First-principles data

We ran r2SCAN meta-GGA on SrAg5 [P6/mmm] and found that its near-Fermi-level density of states (DOS, window half-width ≈ 0.2 eV) is 0.365 states/eV per atom. We ran MN12-SX on AuCu₂Zn [P4/mmm, tetragonal] and found that its near-Fermi-level density of states (DOS, window half-width ≈ 0.2 eV) is 0.229 states/eV per atom and its average band velocity magnitude at EF is 13.03 10⁵ m/s. We ran HSE06 hybrid DFT on WGe2 [I4/mmm] (+0.75% uniaxial strain along [100]) and found that its near-Fermi-level density of states (DOS, window half-width ≈ 0.2 eV) is 0.106 states/eV per atom, its strain energy is 0.844 meV per atom and its uniaxial stress σ (positive in tension) is 2.481 GPa. We ran DFT (PBEsol) on TiZr₂N [Immm, orthorhombic] and found that its near-Fermi-level density of states (DOS, window half-width ≈ 0.2 eV) is 0.764 states/eV per atom, its average band velocity magnitude at EF is 2.934 10⁵ m/s, its G_VRH is 70.54 GPa, its polycrystalline Young's modulus (Hill) is 182.7 GPa, its Poisson's ratio (Hill) is 0.295 and its polycrystalline longitudinal sound velocity is 6.275 km/s.